With r2SCAN, we obtain for CsLi3Ta4O12 in No. 204 a lowest photon energy hν with α ≥ 10 μm⁻¹ of 3.448 eV, a power reflection coefficient at 589 nm of 17.29 %, a n at 589 nm of 2.424, an absorption index k at 589 nm of 0.000, a n at 193 nm of 1.913 and an absorption index k at 193 nm of 1.651.
With PBEsol, we obtain for La2PbTiO6 in No. 146 a lowest photon energy hν with α ≥ 10 μm⁻¹ of 2.593 eV, a power reflection coefficient at 589 nm of 22.22 %, a n at 589 nm of 2.783, an absorption index k at 589 nm of 0.000, a n at 193 nm of 2.120 and an absorption index k at 193 nm of 1.387.